Computed values

Li(NH3)I [Cmc2_1, no. 36] by r²SCAN+rVV10 -> average on-site force constant of Li 47 N/m, average on-site force constant of N 788 N/m, average on-site force constant of H 270 N/m, average on-site force constant of I 35 N/m
CsCdAuS2 [Cmme, no. 67] by r²SCAN+rVV10 -> average on-site force constant of Cs 24 N/m, average on-site force constant of Cd 90 N/m, average on-site force constant of Au 120 N/m, average on-site force constant of S 118 N/m
Cs3Sb2Br9 [P-3m1, no. 164] by r²SCAN+rVV10 -> average on-site force constant of Cs 15 N/m, average on-site force constant of Sb 131 N/m, average on-site force constant of Br 43 N/m
BaCa2Y6O12 [P-6] by r²SCAN -> average on-site force constant of Ba 95 N/m, average on-site force constant of Ca 108 N/m, average on-site force constant of Y 250 N/m, average on-site force constant of O 144 N/m
Sr7Zr(BO3)6 [R-3, no. 148] by r²SCAN -> average on-site force constant of Sr 111 N/m, average on-site force constant of Zr 410 N/m, average on-site force constant of B 619 N/m, average on-site force constant of O 299 N/m
Sb2Te3 [P-3m1, no. 164] by r²SCAN+rVV10 -> average on-site force constant of Sb 70 N/m, average on-site force constant of Te 66 N/m
MnRhTeO6 [P-31c, no. 163] by r²SCAN+U -> average on-site force constant of Mn 119 N/m, average on-site force constant of Rh 565 N/m, average on-site force constant of Te 558 N/m, average on-site force constant of O 214 N/m
Ba3Fe2WO9 [P6_3mc, no. 186] by r²SCAN+U -> average on-site force constant of Ba 101 N/m, average on-site force constant of Fe 244 N/m, average on-site force constant of W 602 N/m, average on-site force constant of O 179 N/m
In6Se7 [P21/m] by r²SCAN+rVV10 -> average on-site force constant of In 88 N/m, average on-site force constant of Se 91 N/m
Lu2CdSe4 [Fd-3m, no. 227] by r²SCAN+rVV10 -> average on-site force constant of Lu 128 N/m, average on-site force constant of Cd 83 N/m, average on-site force constant of Se 110 N/m
Zr3O3N2 [Cmcm, no. 63] by r²SCAN -> average on-site force constant of Zr 339 N/m, average on-site force constant of O 189 N/m, average on-site force constant of N 265 N/m
CsC4O3N2H4I [P-1] by r²SCAN -> average on-site force constant of Cs 24 N/m, average on-site force constant of C 872 N/m, average on-site force constant of O 467 N/m, average on-site force constant of N 802 N/m, average on-site force constant of H 228 N/m, average on-site force constant of I 24 N/m